SiCl4 adsorbate on non-crystalline SiO2 with an areal density of 4.1 Si-CH3 groups per nm² (molecular adsorption, coverage 0.69 nm⁻²) was studied in CCSD(T)-corrected RPA+rSE//r2SCAN+rVV10 (remark: not checked against measurements; one small patch, and a learned potential made the glass; at best metastable, as a reacted form is lower in r2SCAN+rVV10), where its adsorbate binding energy E_b (more negative = stronger binding) equals -0.39 eV.
Within r2SCAN+rVV10, Pt(PF3)4 on hydroxylated α-Al2O3(0001) with 15.3 bridging OH per nm² (molecular adsorption, coverage 0.73 nm⁻²) (remark: not checked against measurements) is found to have an adsorbate binding energy E_b (more negative = stronger binding) of -0.78 eV.
Within rev-vdW-DF2//r2SCAN+rVV10, CoCp2 adsorbed on amorphous HfO2 with 6.7 OH per nm² (coverage 0.84 per nm², intact) (remark: not checked against measurements; one small patch, and a learned potential made the glass) is found to have an adsorbate binding energy E_b (more negative = stronger binding) of -0.88 eV.
SiMe3(OH) adsorbed on Si(100)-(2×1), with one Cl on each dimer atom (molecular adsorption, coverage 0.85 nm⁻²) was studied in RPBE-D3//r2SCAN+rVV10 (remark: not checked against measurements), where its adsorbate binding energy E_b (more negative = stronger binding) equals -0.31 eV.